1. Tutton salt Rb₂Zn(SO₄)₂·6H₂O: r2SCAN m_h* (∥ c) 8.6 m0, m_h* along b 30 m0
2. ordered Mg₀.₇₅Cd₀.₂₅Te (P4̄m2, #115): r2SCAN+rVV10 m_h* (ab plane) 0.81 m0, m_h* (∥ c) 1.3 m0
3. YZrIrO₆ (P3̄1c, #163): r2SCAN m_h* (ab plane) 6.7 m0, m_h* (∥ c) 5.5 m0
4. K3As2Br6Cl3 (P-3m1): r2SCAN+rVV10 m_h* (ab plane) 2.0 m0, m_h* (∥ c) 0.51 m0
5. Cu₃Co₃Te₂O₁₆ (P1, #1): r2SCAN+U hole effective mass m_h* at 5° to the [11̄0] axis 1.1 m0, hole effective mass m_h* at 4° to the [110] axis 4.1 m0, m_h* (∥ c) 39 m0
6. Rb3AgPu2O9 (P-3m1): r2SCAN m_h* (ab plane) 6.2 m0, m_h* (∥ c) 3.5 m0
7. Pb₂CuUS₅ (Cmc2₁, #36): r2SCAN m_h* (∥ c) 0.89 m0, m_h* along a 0.94 m0, m_h* along b 33 m0
8. Bi₂O₃(SeO₄) (P1, #1): r2SCAN effective mass of holes at 4° to the a-axis 3.4 m0, hole effective mass m_h* at 8° to the [011] axis 8.1 m0, hole effective mass m_h* at 28° to the [011̄] axis 8.8 m0
9. LiAg₂SbCl₆ (R3, #146): r2SCAN m_h* (ab plane) 4.9 m0, m_h* (∥ c) 5.6 m0
10. NaBC₄O₈ (Cmcm, #63): r2SCAN m_h* (∥ c) 6.7 m0, m_h* along a 16 m0, m_h* along b 18 m0
11. NdTbBr₅ (P2₁/m, #11): r2SCAN+rVV10 m_h* along b 2.0 m0, m_h* (∥ c) 33 m0
12. In₂NpCl₄F₂ (C2/m, #12): r2SCAN+rVV10 hole effective mass m_h* at 26° to the [101̄] axis 1.3 m0, m_h* along b 2.1 m0, hole effective mass m_h* at 11° to the [101] axis 3.2 m0